Ru(cyclo[CCHCHCHCHCH])(chd) adsorbed on Ru(10-15), chd: 1,3-cyclohexadiene by optB88-vdW//rev-vdW-DF2 (remark: the same calculation in rev-vdW-DF2 missed its lab check) → energy of formation from Ru(s), CH4(g) and H2(g) 8.59 eV